Computed values

According to r2SCAN, W3Al [Pm-3n] has a formation energy from the elements of -0.08 eV per atom.

According to PBE+D3(BJ), Nb₃VSe₄Te₄ [P3m1, trigonal] has a formation energy from the elements of -0.61 eV per atom.

When SnS2 (P-3m1) is measured, the formation enthalpy is -167.4 kJ/mol (298 K). At the PBE+D3(BJ) level, 4H-SnS₂ shows a formation energy from the elements of -0.53 eV per atom.

At the SevenNet-l3i5 (machine-learned potential) level, CsCl-type LiAg [Pm3̄m, cubic] shows a formation energy from the elements of -0.22 eV per atom.

At the PBEsol level, SbGa₃N₂AsP [Cm, monoclinic] shows a formation energy from the elements of -0.08 eV per atom.

According to PBEsol, Zr₃GeO₈ [P4̄m2, tetragonal] has a formation energy from the elements of -2.96 eV per atom.

At the MACE-MPA-0 (machine-learned potential) level, CaHfAg₇Hg₃ [Pm, monoclinic] shows a formation energy from the elements of -0.05 eV per atom.

According to PBE, Mg₂Mn₂N [P4/mmm, tetragonal] (remark: not the ground state) has a formation energy from the elements of 0.01 eV per atom.

At the PBE level, ZrGe2SiO8 [C2/m] (remark: doubtful: it includes the strain energy of another functional's geometry) shows a formation energy from the elements of -2.21 eV per atom.

At the r2SCAN level, Pb₂TiZrO₆ [Fm3̄m, cubic] shows a formation energy from the elements of -2.59 eV per atom.

When Pt2Si (I4/mmm) is measured, the formation enthalpy is -213 kJ/mol (298 K). At the r2SCAN level, tetragonal Pt₂Si shows a formation energy from the elements of -0.77 eV per atom.

At the optB88-vdW level, Sr2SnZrO6 [I4/m] (remark: doubtful: it includes the strain energy of another functional's geometry) shows a formation energy from the elements of -3.21 eV per atom.